Computed values

Calculations on Mg$_{14}$ZrGa (Amm2) with r2SCAN yield a formation energy from the elements of -0.01 eV atom⁻¹.
Calculations on Rb2ReO2F4 (Cmc21) with r2SCAN shifted to the HSE06 gap yield a refractive index along the a axis at 589 nm of 1.93, a n$_{b}$(589 nm) of 1.58 and a refractive index along the c axis at 589 nm of 1.65.
Calculations on AuBr$_{2}$ (P$\bar{1}$) with r2SCAN+rVV10 yield a 5d-projected electron count per Au site in the occupied bands of 9.4, an occupied Au 5d band center relative to the valence band maximum of -3.30 eV, a 4p-projected electron count per Br site in the occupied bands of 5.3 and an occupied Br 4p band center relative to the valence band maximum of -2.47 eV.
With r2SCAN + SOC, we obtain for RbYTe2O8 (C2/c) a valence-band spin splitting of 0.00 meV, a valence-band spin-splitting coefficient α of 0.00 eV Å, a spin splitting of the conduction band of 0.00 meV and a spin-splitting strength α in the conduction band of 0.00 eV Å.
Calculations on Co2NiRh (Pmma) with r2SCAN yield a 3d-projected electron count per Co site in the occupied bands of 7.7, an occupied Co 3d band center relative to the Fermi level of -2.93 eV, a 3d-projected electron count per Ni site in the occupied bands of 8.8, an occupied Ni 3d band center relative to the Fermi level of -2.20 eV, a 4d-projected electron count per Rh site in the occupied bands of 8.4 and an occupied Rh 4d band center relative to the Fermi level of -3.10 eV.
Calculations on K2NiF4-type K$_{2}$FeF$_{4}$ with r2SCAN+U yield a bulk modulus of 49 GPa.
Calculations on C$_{14}$H$_{10}$ClN$_{3}$O$_{3}$S (P$\bar{1}$) with r2SCAN+rVV10 yield a mean Bader charge on carbon atoms of 0.21 e, a mean Bader charge on hydrogen atoms of 0.18 e, a mean Bader charge on oxygen atoms of -0.73 e, a mean Bader charge on nitrogen atoms of -0.76 e, a mean Bader charge on sulfur atoms of 0.01 e and a mean Bader charge on chlorine atoms of -0.23 e.
With r2SCAN, we obtain for the 193Ir Mössbauer resonance in LaNbIr$_{2}$Al (I$\bar{4}$m2) a δ(Ir) relative to metallic Ir of 2.13 mm/s.
With r2SCAN, we obtain for Ca$_{2}$PdScO$_{6}$ (P2$_{1}$/c) a C11 of 238 GPa, a C12 of 130 GPa, a C13 of 105 GPa, a C22 of 263 GPa, a C23 of 104 GPa and a C33 of 277 GPa.
Calculations on In$_{2}$SnSe$_{4}$ (C2/m) with r2SCAN+rVV10 yield a 4p-projected electron count per Se site in the occupied bands of 4.5 and an occupied Se 4p band center relative to the Fermi level of -3.12 eV.
Calculations on TlCrSnCl$_{6}$ (P312) with r2SCAN+U+rVV10 yield an energy above hull (E$_{hull}$) of 74 meV/atom, a crystallographic density D$_{x}$ of 3.70 g cm⁻³ and a ΔH$_{f}$ (incl. SOC) of -1.196 eV atom⁻¹.
With r2SCAN, we obtain for ScCo$_{2}$Zn$_{4}$ (I4/mmm) a formation energy from the elements of -0.20 eV atom⁻¹.